Simulation summary

aqueous Si–N bond cleavage in Si(NH<sub>2</sub>)<sub>2</sub>F-N(SiH<sub>3</sub>)<sub>2</sub> (Si3N4 cluster model) by H2O with the assistance of NH<sub>3</sub>, 3 further explicit waters, etchant at 1 mol/L, associative path by ωB97M-V/SMD//B3LYP-D4 (remark: this method missed its lab check) => electronic energy of the sixth intermediate relative to the separated reactants (adduct) -58.4 kJ/mol, electronic energy of the seventh transition state relative to the separated reactants (H transfer) -43.2 kJ/mol, electronic energy of the seventh intermediate relative to the separated reactants (adduct) -67.1 kJ/mol, electronic energy of the eighth transition state relative to the separated reactants (Si-N breaks) -63.0 kJ/mol, electronic energy of the product complex relative to the separated reactants -115.5 kJ/mol